Simulation summary

[r2SCAN+rVV10] Sr(001) slab in Im-3m, 11.7-Å-thick slab: density of states within about 0.2 eV of the Fermi level = 1.621 states/eV per atom
[WC] Hg2K, (110) film, thickness ≈ 9 Å, Au substituted for the outermost Hg: density of states within about 0.2 eV of the Fermi level = 0.336 states/eV per atom
[DFT (PBEsol)] ordered NiGe0.5Si0.5(010) slab in P21/m, 3.4-Å-thick slab: density of states within about 0.2 eV of the Fermi level = 0.648 states/eV per atom
[DFT (PBEsol)] AgCu2Ni(110) slab in P4mm, 3.8-Å-thick slab: density of states within about 0.2 eV of the Fermi level = 1.074 states/eV per atom
[DFT-LDA] CoGe2Ni in Pmc21: density of states within about 0.2 eV of the Fermi level = 0.386 states/eV per atom
[DFT (PBEsol)] SiTa2, (101) film, thickness ≈ 10 Å, Pb substituted for the outermost Si: density of states within about 0.2 eV of the Fermi level = 0.748 states/eV per atom
[DFT (PBE)] IrPtSi2(010) slab in P21/m, 7.1-Å-thick slab: density of states within about 0.2 eV of the Fermi level = 0.451 states/eV per atom
[DFT (PBE)] AgCuNiSn, (110) film, thickness ≈ 9 Å, In substituted for the outermost Sn (remark: doubtful): density of states within about 0.2 eV of the Fermi level = 0.531 states/eV per atom
[DFT (r2SCAN)] CsCl-type FeTi: density of states within about 0.2 eV of the Fermi level = 0.188 states/eV per atom, mean Fermi velocity = 5.999 10⁵ m/s
[DFT-LDA] Mn3Ir in P63/mmc, (10-10) surface, 8.8 Å film (remark: doubtful): density of states within about 0.2 eV of the Fermi level = 0.977 states/eV per atom
[optB88-vdW] C49-Si2Ti(001) slab, 3.5-Å-thick slab: density of states within about 0.2 eV of the Fermi level = 0.714 states/eV per atom
[RPBE] GeSiW in I4mm: density of states within about 0.2 eV of the Fermi level = 0.184 states/eV per atom, mean Fermi velocity = 4.757 10⁵ m/s
[optB88-vdW] CoRu, (001) film, about 12 Å thick, with Al for the outermost Ru: density of states within about 0.2 eV of the Fermi level = 1.367 states/eV per atom, spin polarisation near the Fermi level = -13.72 %, largest spin moment on one atom = 1.006 μB
[WC] 2H-S2Ta in P63/mmc, sheet, N = 4 layers: density of states within about 0.2 eV of the Fermi level = 0.726 states/eV per atom
[DFT (r2SCAN)] TiRuNiAl in P4mm, (110) surface, 4.3 Å film: density of states within about 0.2 eV of the Fermi level = 0.705 states/eV per atom
[PBE+D3(BJ)] hcp Zn(0001) slab, 7.4-Å-thick slab: density of states within about 0.2 eV of the Fermi level = 0.228 states/eV per atom